With optB88-vdW//rev-vdW-DF2, we obtain for an atomic N adlayer on Si-terminated C49-TiSi2(021) (a < c < b) (1.36 nm² cell) (remark: not checked against measurements; the surface itself rearranges; lies above a mixture of thinner and denser layers in rev-vdW-DF2) a mean formation energy per adsorbate (7.4 per nm², against N2(g)) of -1.10 eV and a mean formation energy per adsorbate (11.1 per nm², against N2(g)) of -1.02 eV.
Calculations on atomic H adlayer on N/Ti-terminated TiN(100) (1.07 nm² cell) with RPBE//rev-vdW-DF2 (remark: not checked against measurements) yield a mean formation energy per adsorbate (0.9 per nm², against H2(g)) of 0.31 eV, a mean formation energy per adsorbate (3.7 per nm², against H2(g)) of 0.44 eV, a mean formation energy per adsorbate (5.6 per nm², against H2(g)) of 0.47 eV, a mean formation energy per adsorbate (9.3 per nm², against H2(g)) of 0.50 eV and a mean formation energy per adsorbate (11.2 per nm², against H2(g)) of 0.53 eV.